Calculated properties

zirconia (space group P42/nmc, tetragonal) / optB88-vdW / lowest optical phonon at the zone centre (negative if imaginary) 91.02 cm⁻¹